Calculated properties

Mg$_{2}$Ga (P$\bar{6}$2m, No. 189) by optB88-vdW (remark: doubtful: it includes the strain energy of another functional's geometry) → ΔE$_{f}$ -0.17 eV/atom [measured: Mg2Ga (P-62c): formation enthalpy -35.1 kJ/mol (referred to solid Mg and solid Ga)]